Within rev-vdW-DF2, solid Ti(C13H21)2H (C13H21 has SMILES Cc1c(C)c(C)[c-](C(C)(C)C)c1C) (ordered representation of a disordered molecular crystal, in space group P-1, primitive cell containing 4 formula units) is found to have a mean Ti-C bond length of 2.363 Å, a shortest intermolecular C-H contact of 2.51 Å, a shortest intermolecular H-H contact of 2.08 Å and a shortest intermolecular C-C contact of 3.49 Å.
Within LAK on r²SCAN geometries, an O atom (bonded to 2 In and 1 Zn; 3.92 Å from the defect) at an O vacancy with one H 2.2 Å away (charge -1; as H on metal; the missing O was bonded to 1 In and 3 Zn; the metals nearest to the vacant site are Zn at 1.5 Å, In at 1.9 Å, Zn at 2.4 Å, Zn at 2.5 Å and Zn at 3.7 Å) in amorphous indium gallium zinc oxide with an atomic ratio of In:Ga:Zn = 2:1:2 (remark: such values missed their lab check; a learned potential made the glass; metals trap two of the electrons, and in HSE06 such forms are almost never as stable as charge +1) is found to have a quadrupole coupling C_Q of ¹⁷O of 5.86 MHz.
Within r²SCAN+rVV10 on rev-vdW-DF2 geometries, an ordered monolayer of the carboxylic acid C12H24O2 (R-COOH → RCOO* + ½ H2, R = undecyl) on bare Rh(111) (4.02 molecules per nm², 1 per cell) (remark: this kind of calculation missed its lab check; such changes were mostly too negative) is found to have a change in work function on coating of -1.42 eV.
Within r2SCAN, an O atom (bonded to 2 Ga and 1 Zn; 3.69 Å from the defect) at an O vacancy (charge +2; the missing O was bonded to 2 Ga and 1 Zn; nearest metals Zn at 1.5 Å, Ga at 2.1 Å, Ga at 2.9 Å, Zn at 3.1 Å and Ga at 3.3 Å) in gallium zinc oxide (amorphous, 1 Ga per 1 Zn) (remark: not checked against measurements; a learned potential made the glass; includes a lasting rearrangement of the glass; without the cell's charged background, about 0.2 eV higher per unit of positive charge; with the core hole its sign may differ) is found to have an initial-state O 1s binding-energy shift (relative to its element's mean in the defect-free film) of -0.08 eV and an initial-state O 1s binding-energy shift (relative to the same atom without the defect) of -0.32 eV.
Within PBEsol + Landauer transport, Ti at the Σ19 (331)[1-10] symmetric tilt grain boundary in fcc Cu (substituting for Cu, 0.9 solute atoms per nm²) (remark: the same calculation in r2SCAN missed its lab check on pure metals' clean boundaries; may not be converged) is found to have a specific resistance added to the clean boundary's of 0.136 fΩ m², a specific resistance of 0.388 fΩ m², a mean electron reflection probability of 31.0 % and a Landauer conductance per area of 0.7984 ×10¹⁵ S/m².
A Rh_Ba center in tetragonal TiBaO3 [P4mm, #99] was studied in r²SCAN with HSE06 band edges (remark: the perfect host is probably unstable at 0 K; less sure for a partly filled d or f shell; the host's gap is unsure), where its transition level above valence band (0/-1) equals 2.46 eV and its transition level below conduction band (0/-1) equals 0.85 eV.
A Ta_Ga center in GaN (charge +1, spin 1/2, about Cs symmetry, nucleus: Ga with 4 N at 1.93 to 1.97 Å, 3.19 Å from the atom with the most spin) was studied in r²SCAN on HSE06 geometries, where its quadrupole coupling eQVzz/h of ⁶⁹Ga equals 11.9 MHz and its net spin on the atom (in its Voronoi cell) equals 0.015 electrons.
Within r2SCAN, an In atom (bonded to 5 O at 2.04 to 2.22 Å) in indium zinc oxide (amorphous, 5 In per 1 Zn) (defect-free, melt-quenched sample 3) (remark: such values missed their lab check, which had only other elements; a learned potential made the glass) is found to have a quadrupole coupling C_Q of ¹¹⁵In of 243 MHz and a field-gradient asymmetry η of 0.19.
Within PBEsol, V2AlC [P63/mmc] (MAX-phase structure, in shear on (0001) along [1-100], other stresses relaxed) (remark: the same calculation in r2SCAN missed its lab check) is found to have an ideal shear strength (first peak of the true stress) of 13.9 GPa.
the reaction MoHCp(CO)3* → MoH(CO)3* + (Cp)* on Mo(110) precovered with 9.1 NH per nm² (periodic surface cell of 1.75 square nanometres) was studied in RPBE//rev-vdW-DF2 (remark: the layer has a lower arrangement that the search missed; the barrier may be far too high, as the path may not begin at the reactant's lowest pose; only an estimate, as no saddle converged; the clean surface's value is doubtful), where its energy of the transition state less that on the clean surface, both relative to the gas equals 2.02 eV.
Within HSE06 at r²SCAN's lattice, the As_Ga-N_As complex in GaAs (0 charge state, C_3v configuration) is found to have a mean distance from N to 3 Ga neighbours (for the defect's N, 64-site cell, one k-point) of 1.918 Å.
Within rev-vdW-DF2, the reaction (CH3)2NNH2* → N(CH3)2* + NH2* on Ru(0001) precovered with 1.3 dmbd per nm² (1.59 nm² cell, dmbd: 2,3-dimethylbutadiene) (remark: this method missed its lab check on clean surfaces' barriers; any barrier to entering the layer is left out) is found to have an energy of the transition state relative to the gas-phase reactant of -1.14 eV.
the aqueous [Ba(C3H3O4)(H2O)8]⁺ ion (capped square antiprismatic, singlet, ligand bound by 1 carboxyl O, protonated at carboxyl O; ligand, in any protonation state: malonate) was studied in B3LYP-D4/C-PCM with no outer waters, where its O-H bond length of the most positive H equals 0.970 Å, its zero-point energy equals 660.6 kJ/mol and its coordination number of Ba equals 9.
An O atom (bonded to 1 In and 2 Ga at 1.86 to 2.05 Å) in indium gallium oxide (amorphous, 1 In per 1 Ga) (defect-free, melt-quenched sample 5) was studied in HSE06 on r²SCAN geometries (remark: such values missed their lab check; a learned potential made the glass), where its quadrupole coupling C_Q of ¹⁷O equals 4.28 MHz.
Within binary-encounter-Bethe (BEB) theory on G0W0 levels//ωB97X-D3(BJ), gaseous B(NH2)(NHtBu)2 (name: aminobis(tert-butylamino)borane) (remark: this method missed its lab check) is found to have a peak total electron-impact ionization cross section of 33.7 Å².
The Al PKA in AlF3 (α-AlF3, CN = 6 (F), 176 atoms, 0 K, knock-on along the Miller–Bravais direction [0.3 0.7 -1 0.59], 9° from the closest bond, miss distance 0.3 Å to the F atom 1.8 Å in front, one MD run with 67.5 eV PKA energy) was studied in r²SCAN molecular dynamics, where its number of vacant Al sites left equals 0.00, its number of vacant F sites left equals 1, its number of atoms left out of place (interstitial, shifted or on another element's site) equals 2, its number of atoms that took a like atom's site equals 1 and its final distance of the struck atom from its site equals 0.0 Å.